With hybrid DFT (HSE06), we obtain for Br substituting for Cl in Tl2TiFCl4 (space group P4/mmm) (1 in 16) a substitution energy of 0.4 eV.

With vdW-DF-cx, we obtain for La12Pd25PtZn8 (space group Pm-3m) a density of states within about 0.4 eV of the Fermi level of 0.395 states/eV per atom.

With DFT-PBEsol, we obtain for Ag2Au2Mg3 (space group R-3m, #166) a volume of 17 Å³/atom.

With PET-OMat-S (machine-learned potential), we obtain for neutral interstitial carbon (C_i) in Al7Au (space group Fm-3m, #225) (64-atom cell, Au-rich growth conditions) a formation energy of 0.9 eV.